Formula & Space group & System & Theory & Remark & Result \\
\hline
bare (110)-oriented tungsten surface & - & surface W atom (bonded to 10 W, and to Ti and I of the adsorbate; level with the adsorbate-free surface's top heavy atom; one of 4 alike) beside reacted TiI4 (split into I3Ti (on W) and I (on W)), surface concentration Γ = 0.88 nm⁻² & r2SCAN on r2SCAN+rVV10 geometries & other products may be lower & Bader charge of W (ground state) -0.08 e; Bader charge of W (with the core hole, counting its charge) -0.68 e; range of the initial-state W 4f7/2 shifts over the like atoms (highest less lowest) 0.29 eV \\
α-cristobalite SiO2(101) surface with 4.9 single silanol groups per nm² & - & band of the Si-O stretch of O bonded to Hf and Si (mixed with the Hf-O stretch of O bonded to Hf and Si; one mode per cell) at the reacting site after the step O-HfCl3* + H2S → O-HfCl2(SH)* + HCl (earlier: HfCl4 binds at O-H and loses Cl as HCl), in-plane cell area of 1.6 nm² & r2SCAN+rVV10 & the product may have lower forms & mean length of the stretching bonds 1.617 Å; Cartesian force constant between the bond's two atoms (along the bond) 24.0 eV/Å²; share of the named motion in the band 52 % \\
interstitial H near the interface of pseudomorphic In0.5Ga0.5As on InP(001) & - & 8.9 Å into the In0.5Ga0.5As from interface 1, bonded to 1 As at charge +1, bonded to 1 Ga at charge -1 & HSE06 & one site in one model; one charge is only metastable; this method missed its lab check & transition level above valence band of InP (+1/-1) 1.22 eV; transition level below conduction band of InP (+1/-1) 0.10 eV \\
bare (111)-oriented copper surface & - & surface Cu atom (bonded to 9 Cu, and to Ga of the adsorbate; level with the adsorbate-free surface's top heavy atom; one of 2 alike) beside reacted GaI3 (split into GaI (on Cu) and 2 × I (on Cu)), surface concentration Γ = 1.14 nm⁻² & r2SCAN on r2SCAN+rVV10 geometries & other products may be lower & Bader charge of Cu (ground state) -0.11 e; Bader charge of Cu (with the core hole, counting its charge) 0.38 e \\
O vacancy in amorphous In–Ge–O with a cation ratio In:Ge of 5:1 & - & - & HSE06 & a learned potential made the glass; not checked against measurements; the RPA puts such levels lower in energy; some of its traps are shallow in r2SCAN, and may ionise in a larger cell; leaves out sites that trap nothing; at some sites another trap is over 1 eV lower & standard deviation over sites of the transition level (+2/0) 0.32 eV; standard deviation over sites of the transition level (+2/0, after any downhill hop at each charge) 0.39 eV; standard deviation over sites of the transition level (+2/0, with both charges kept at one site) 0.34 eV \\
CO-precovered Ru(0001) (7.5 CO per nm²) with adsorbed Ru(CH2CHCHCH2)(CO)3 & - & in-plane cell area 1.59 nm² & RPBE//rev-vdW-DF2 & the same calculation in rev-vdW-DF2 missed its lab check on clean surfaces & adsorption energy (negative if bound) 0.78 eV \\
S on Si's site with added H near the interface of SiO2 on Si0.75Ge0.25(001) strained to Si & - & within Si0.75Ge0.25, 3.9 Å from interface no. 1 & HSE06 & one site in one model; one charge is only metastable; this method missed its lab check & transition level above valence band of Si0.75Ge0.25 (0/-1) 0.97 eV \\
a-GaZnO (Ga:Zn = 5:1) & - & Ga atom (neighbours O at 1.87, 1.94, 1.98 and 2.08 Å; H at 1.65 Å; nearest metal Ga at 2.98 Å; 1.65 Å from the defect) at an O vacancy holding one H (charge 0; as H on metal; the missing O was bonded to 3 Ga; nearest metals Ga at 1.8 Å, Ga at 1.9 Å, Ga at 2.5 Å, Ga at 3.0 Å and Zn at 3.0 Å) & r2SCAN & a learned potential made the glass; this form is never the stable one in HSE06 & net s spin on the atom (in its PAW sphere) 0.023 electrons; net p spin on the atom (in its PAW sphere) 0.021 electrons; net d spin on the atom (in its PAW sphere) 0.005 electrons \\
underdense amorphous InGaZnO4 of density 4.75 g/cm³ & - & O atom (bonded to 1 In, 1 Ga and 1 Zn; 2.97 Å from the defect) at an O vacancy (charge +2; the missing O was bonded to 1 In, 1 Ga and 2 Zn; nearest metals Zn at 1.9 Å, Ga at 2.2 Å, In at 2.6 Å, Zn at 2.7 Å and Zn at 3.0 Å) & r2SCAN & such values missed their lab check; a learned potential made the glass; includes a lasting rearrangement of the glass & quadrupole coupling C_Q of ¹⁷O 5.08 MHz; field-gradient asymmetry η 0.21 \\
slab model of the tetragonal HfO2 (001) surface (P42/nmc, free-standing, 6 cation layers) & - & 1 O removed from each face of the 25 Å² slab cell with 2 F added for each one, indexed using cell edges of 3.6, 3.6 and 5.2 Å & r2SCAN+rVV10 & not checked against measurements; the film left that phase as it relaxed, and what it became depends on the search & change from the bulk in the spacing between cation layers 1 and 2 (counted from the surface, mean of both faces) 3.1 %; change from the bulk in the spacing between cation layers 2 and 3 (counted from the surface, mean of both faces) 3.1 %; change from the bulk in the spacing between cation layers 3 and 4 (counted from the surface, mean of both faces) 3.1 % \\
NbAl3 & I4/mmm & Cl trapped at a vacancy of Nb, Cl next to 8 Al & r2SCAN & - & shortest Cl-Al distance 2.43 Å; distance of Cl from the nearest ideal Nb site (a vacated one) 1.00 Å \\
orthorhombic Hf0.5Zr0.5O2(100) on amorphous Al2O3 & - & Zr atom (bonded to 6 O at 2.12 to 2.29 Å; 2.1 Å from the defect's centre; 1.4 Å into the orthorhombic Hf0.5Zr0.5O2 from the interface) at an O vacancy (charge -1; spin moment 1 μB; at the interface) in a stack & HSE06 & one small model of the interface; the alloy is an ordered stand-in & intrinsic-atomic-orbital (IAO) charge of Zr (ground state) 1.18 e \\
single Sb atom on freestanding pristine monolayer InSe & - & - & HSE06+rVV10 on r2SCAN+rVV10 geometries & not checked against measurements; assumes that the spin changes freely & barrier to pass through the sheet from its deepest site 1.20 eV \\
zinc-blende GaP & F-43m & Zr on Ga's site, in its lowest form at each charge & r2SCAN & not checked against measurements & isotropic principal value of the elastic dipole (positive if it expands the crystal) (charge -1, Fermi level at the valence band top) 6.8 eV \\
SiO2 on Si(001) under 1.5% biaxial compression & - & O atom (bonded to 2 Si at 1.65 to 1.68 Å with an angle of 137°; 2.9 Å from the defect's centre; 0.5 Å into the Si from the interface) at a Si vacancy (charge 0; 2.1 Å into the Si from the interface) in a stack & PBEsol ΔSCF on HSE06 geometries & atoms' shifts narrowly missed their lab check; one small model of the interface & core-level O 1s binding-energy shift (relative to the same atom without the defect) -0.22 eV; initial-state part of the O 1s shift (relative to the same atom without the defect) -0.02 eV; final-state (screening) part of the O 1s shift (relative to the same atom without the defect) -0.20 eV \\
amorphous oxide with a metal composition of In:Ga:Zn = 2:3:1 & - & Ga atom (bonded to 4 O; 2.73 Å from the defect) at interstitial H (charge -1; as H on metal; nearest metals Ga at 1.6 Å, Ga at 2.3 Å, Ga at 2.5 Å, Ga at 2.7 Å and Ga at 3.0 Å) & r2SCAN & such values missed their lab check; a learned potential made the glass; usually not the lowest form at this charge; the sign means little, as η is near 1 & quadrupole coupling C_Q of ⁷¹Ga 20.6 MHz; field-gradient asymmetry η 0.92 \\
Ir(111) with no preadsorbed species & - & band of the antisymmetric C-H stretch of CH3 bonded to Pt (6 modes per cell) at the reacting site after the step Pt(MeCp)Me3 → C9H15Pt* + H* (Pt(MeCp)Me3 dissociates at a C-H bond of the ring's methyl), in-plane cell area of 1.0 nm² & r2SCAN+rVV10 & the product may have lower forms & mean length of the stretching bonds 1.092 Å; Cartesian force constant between the bond's two atoms (along the bond) 30.7 eV/Å² \\
Si (elemental silicon) & - & Cr_i–Zn_Si center, charge -1, spin 5/2, about C3v symmetry, nucleus: Cr with 1 Zn at 2.48 Å and 9 Si at 2.51 to 2.78 Å, part of the defect and with the most spin & HSE06 & transition-metal guests' couplings missed their lab check; the orbital term is left out, and may be large & isotropic ⁵³Cr hyperfine coupling a 16.1 MHz; axial ⁵³Cr hyperfine coupling b (A∥ = a + 2b) -0.06 MHz \\
amorphous In-Zn oxide (In:Zn = 1:1) & - & O atom (bonded to 2 In and 2 Zn; 3.26 Å from the defect) at an O vacancy (charge +2; the missing O was bonded to 2 In and 2 Zn; nearest metals Zn at 2.1 Å, Zn at 2.2 Å, In at 2.3 Å, In at 2.8 Å and In at 3.3 Å) & r2SCAN & such values missed their lab check; a learned potential made the glass & quadrupole coupling C_Q of ¹⁷O -2.78 MHz; field-gradient asymmetry η 0.73 \\
amorphous As2Se3 network & - & one He atom, at the bottleneck in one periodic cell, closest contact 2.68 Å between He of the gas and As of the glass, opening centred 2.32 Å from the nearest atom of the undisturbed structure & rev-vdW-DF2 on r2SCAN+rVV10 geometries & not checked against measurements; a learned potential made the glass & barrier to permeation (highest point of the easiest path through the glass, relative to the free gas) 0.43 eV; barrier to diffusion (highest point of the easiest path through the glass, relative to the lowest site) 0.45 eV \\
wurtzite-type GaN with calcium substituted on 16.7% and zirconium on 16.7% of the cation sites & - & (0001) thin film, +2% epitaxial strain, one Ga32Ca8Zr8N48 SQS supercell, lowest unconstrained path found for ferroelectric switching of 48 f.u. & HSE06 on r2SCAN+rVV10 geometries & not checked against measurements & switching barrier 65.3 meV per formula unit \\
hydroxyl-covered (0001) face of alpha-Al2O3 bearing 15.3 bridged OH groups per square nanometre & - & V atom (in C6H14O3V; bonded to 3 O, and to O of the surface) of the adsorbed product of the step O-H* + VO(OiPr)3 → O-VO(OiPr)2* + iPrOH, surface concentration Γ = 0.73 nm⁻² & r2SCAN+rVV10 & the product may have lower forms & shortest bond length V-O 1.60 Å; longest bond length V-O 1.79 Å; bond length V-O (to the surface) 1.74 Å; height above the adsorbate-free surface's top heavy atom 1.8 Å \\
c-indium sesquioxide & - & V_In–N_O center, In site type: 6 × O at mean 2.19 Å, spin polarization 1 μB at q = +1 and 2 μB at q = 0, metastable minimum used for q = +1 & r2SCAN & one charge is never the lowest (negative U); the host also self-traps holes; such energies were too low in their lab check & vertical emission energy if radiative (hole capture at charge 0) 0.13 eV \\
NbC & Fm-3m & in tension along [100], other stresses relaxed & r2SCAN & not checked against measurements; in r2SCAN an instability sets in before the peak & engineering tensile strain at the peak stress 15 % \\
a single Au adatom at a B step (with a triangular microfacet) of Re(0001) & - & - & transition-state theory on PBEsol with r2SCAN+rVV10's prefactor & the same calculation in r2SCAN+rVV10 missed its lab check on barriers & rate per path of hopping along the step's foot (25 °C) 770 s⁻¹; rate per path of hopping along the step's foot (100 °C) 53000 s⁻¹; rate per path of hopping along the step's foot (250 °C) 6.6e+06 s⁻¹; rate per path of hopping along the step's foot (400 °C) 9.6e+07 s⁻¹ \\
a-InGaO (In:Ga = 1:5) & - & Ga atom (neighbours O at 1.79, 1.85, 1.86 and 1.96 Å; nearest metal Ga at 2.90 Å; 1.8 Å from the defect) at an O vacancy (charge +2; the missing O was bonded to 3 Ga; nearest metals Ga at 1.8 Å, Ga at 2.0 Å, Ga at 2.3 Å, Ga at 2.5 Å and Ga at 3.2 Å) & r2SCAN & not checked against measurements; a learned potential made the glass; includes a lasting rearrangement of the glass; without the cell's charged background, about 0.2 eV higher per unit of positive charge; with the core hole its sign may differ & initial-state Ga 1s binding-energy shift (relative to its element's mean in the defect-free film) 0.53 eV; initial-state Ga 1s binding-energy shift (relative to the same atom without the defect) 0.61 eV \\
polar orthorhombic (Pca21) HfO2 with Y on 12.5% of the cation sites and compensating vacancies on 3.12% of the O sites & - & (001) film at -2% biaxial strain, one quasi-random Hf28Y4O62 cell, lowest unconstrained path found for polarization reversal in 32 formula units & PBEsol & not checked against measurements & switching barrier 35.0 meV per formula unit \\
isolated slab with 6 metal-atom layers built from bulk ferroelectric Pca21 ZrO2 in the (001) orientation & - & polar axis c, each 1 by 2 cell of 53 Å² takes up 2 OH⁻ on the positive face and as many H⁺ on the negative, and has 1 O vacancy plus mid-film doping with 2 La for Zr & one-shot HSE06 on r2SCAN+rVV10 orbitals and geometries & not checked against measurements; the doped film is only metastable; sensitive to the arrangement of H; the k-mesh can miss a band edge & ionisation energy (polarization's positive face) 7.21 eV; ionisation energy (polarization's negative face) 7.77 eV; electron affinity (polarization's positive face) 2.09 eV; electron affinity (polarization's negative face) 2.65 eV; theoretical band gap (counting any surface states) 5.12 eV \\
I-substituted 2H-MoTe2 (P63/mmc, 1% of Te replaced, N_I = 2.6×10²⁰ cm⁻³) & - & layered crystal in bulk form, neutral dopant superlattice, r2SCAN+rVV10 cell parameters of the undoped host, SOC excluded & TASK on r2SCAN+rVV10 geometries & the same calculation in HSE06 missed its lab check & theoretical change in the band gap on doping (between the host-like band edges) -0.017 eV \\
β-Si3N4(10-10) with a mixed termination of 4.5 NH2 nm⁻² and 4.5 NH nm⁻² & - & etch step (*N)SiF3 + HF(g) → *NH + SiF4(g) (HF breaking the last Si-N back bond; once the site has reacted with 2 HF; the site also has a dative bond to *NH2), simulation cell of 1.32 nm² & transition-state theory on RPBE//r2SCAN+rVV10 & r2SCAN+rVV10 missed its lab check on barriers & log10 of the rate of crossing the barrier in s⁻¹ (from the gas at 1 Torr, per free site, 250 °C) -5.9; log10 of the rate of crossing the barrier in s⁻¹ (from the gas at 1 Torr, per free site, 600 °C) -2.7; log10 of the rate constant of crossing the barrier in s⁻¹ (from the adsorbed state, 25 °C) -9.2; log10 of the rate constant of crossing the barrier in s⁻¹ (from the adsorbed state, 250 °C) 0.0; log10 of the rate constant of crossing the barrier in s⁻¹ (from the adsorbed state, 600 °C) 5.0 \\
AlOs & Pm-3m, cubic & vacancy-assisted nickel migration, on the Al sublattice, in a pair with one Al vacancy & RPBE on r2SCAN geometries & the same calculation in r2SCAN missed its lab check; an upper bound & activation energy of diffusion at a fixed vacancy concentration 3.44 eV \\
clean GaN(11-20) & - & reaction C3H8(g) → CH(CH3)2* + H* (dissociative adsorption; CH(CH3)2 goes to the Ga atom and H to the N atom) at two bonded surface atoms (bare Ga and bare N), 1.14 nm² cell & r2SCAN+rVV10 & charges from the smooth valence density & Bader charge of the reacting N atom at the transition state -1.54 e; Bader charge of the reacting Ga atom at the transition state 1.56 e; Bader charge of the reacting C atom at the transition state -0.35 e; Bader charge of the reacting H atom at the transition state 0.34 e \\